First-principles data

Si: the Si(001) surface with 1 B and 2 Si added, structure 16b41f
functional: PBEsol
net change in energy since the start: -2.40 eV